Computed values

Pca2_1 HfO2 (011) slab in vacuum (8 cation layers), polar along c, added F⁻/H⁺ ion pairs at 1 per 37 Å² cell, anion on the positive face and cation on the negative by HSE06 on r2SCAN+rVV10 geometries (remark: not checked against measurements; the bare film is only metastable; sensitive to the arrangement of H) -> ionisation potential shift relative to the clean slab (measured from the bulk valence band maximum, averaged over the two faces) 1.16 eV
free-standing Hf0.5Zr0.5O2 slab (parent phase: tetragonal P42/nmc, orientation: (101), cation layers: 5), orientation given in the axes of a 3.6 × 3.6 × 5.2 Å cell, Hf planes alternating with Zr planes, 3 HCl per surface, in-plane cell area 45 Å² by r2SCAN+rVV10 (remark: not checked against measurements; the bare film is only metastable; it may have no barrier to the lower form; sensitive to the arrangement of H; only metastable) -> ionisation potential shift relative to the clean slab (measured from the bulk valence band maximum, averaged over the two faces) 0.86 eV
Pca2_1 ZrO2 (100) slab in vacuum (4 cation layers), c-axis polarization, 2 H2O added to each side of the slab, in-plane cell area 26 Å² by HSE06 on r2SCAN+rVV10 geometries (remark: not checked against measurements; the bare film is only metastable; sensitive to the arrangement of H) -> ionisation potential shift relative to the clean slab (measured from the bulk valence band maximum, averaged over the two faces) -1.63 eV